First-principles data

formula & case & method & remark & isotropic hyperfine coupling constant of ¹⁷⁷Hf [MHz] & dipolar ¹⁷⁷Hf hyperfine coupling constant T (A∥ = a$_{iso}$ + 2T) [MHz] \\
\hline
m-HfO$_{2}$ & Mo at an interstitial site (Mo$_{\mathrm{i}}$), charge -1, spin 1/2, about C1 symmetry, nucleus: Hf with 7 O at 2.03 to 2.26 Å, 3.59 Å from the atom with the most spin & DD-PBE0 on HSE06 geometries & hardly checked against measurements for such a metal; the isotropic part lacks core polarization & 6.64 & 0.60 \\